Within RPBE on r2SCAN geometries, Pd-for-Ta substitution in amorphous Ta39Al14N47 (mean value over the sites sampled) (remark: not checked against measurements; a learned potential made the glass) is found to have a substitution energy (against bulk Pd and bulk Ta) of 1.28 eV.